Computed values

Compound & Symmetry & Functional & Result \\
\hline
Eu3 Lu2 O14 Sb3 & R3̄m, No. 166 & HSE06 & calculated E_gap 0.00 eV \\
U2Co21B6 & Fm-3m & r2SCAN & EFG Vzz (U) 0.00 ×10²¹ V/m²; EFG Vzz (B) 0.32 ×10²¹ V/m²; ηQ(B) 0.00; unsigned quadrupole coupling constant (QCC) of B 0.316 MHz; highest ν_NQR(B) 0.158 MHz \\
Ba2 Sr1 Zn9 & R3̄m, No. 166 & r2SCAN & D(EF) 0.46 per eV per atom \\
Sc4PtCu2Al & R-3m & r2SCAN & ε2^inter(3 eV) 9.2; ε2^inter(5 eV) 10 \\